* calcium zirconium oxide Ca₃ZrO₅ [P1̄, triclinic]: r2SCAN average volume per atom 14.4 A^3/atom
* molybdenum cobalt phosphide MoCoP₂ [P6₃/mmc, hexagonal]: r2SCAN mass density 6.90 g/cm³, formation energy with respect to competing phases -13 meV per atom, energy of cohesion 4.89 eV atom⁻¹, electronic DOS g(E_F) 0.46 per eV per atom
* Sr3VO6 [Cmc21], (110) surface: r2SCAN surface energy σ 0.62 J/m²
* Mn-Pd-Bi compound Mn₂PdBi₂ [P2/m, monoclinic]: r²SCAN+rVV10 mass density 9.36 g/cm³, formation energy with respect to competing phases 53 meV per atom, energy of cohesion 3.48 eV atom⁻¹, electronic DOS g(E_F) 0.44 per eV per atom
* Rb₄Ag₄BrF₁₅ [Cm, monoclinic]: r2SCAN average volume per atom 19.0 A^3/atom
* Mn-Co-Ir compound MnCo₂Ir [P4/nmm, tetragonal]: r2SCAN maximum magnetic moment on an individual atom 3.48 Bohr magnetons, magnetization 0.00 T, Fermi-level spin polarization magnitude 0.00 %, magnetic energy difference ΔE = E_other − E_FM (lowest-energy other order) -69 meV per magnetic atom
* Cu5O4 [P-1]: r²SCAN+U magnetic energy difference ΔE = E_other − E_FM (lowest-energy other order) -40 meV per magnetic atom
* LiMnP [P4/nmm]: r2SCAN computed bandgap energy 0.68 eV